Calculated properties

1. Na2MgAlF7 (Imma), holes: HSE06 with spin–orbit coupling (remark: The holes are so heavy that they may hop rather than move in bands, which the calculation assumes) thermopower at room temperature for a doping level of 1e+18 cm⁻³ 778 uV/K, thermopower at room temperature for a doping level of 1e+19 cm⁻³ 580 uV/K, thermopower at room temperature for a doping level of 1e+20 cm⁻³ 382 uV/K, thermopower at room temperature for a doping level of 1e+21 cm⁻³ 188 uV/K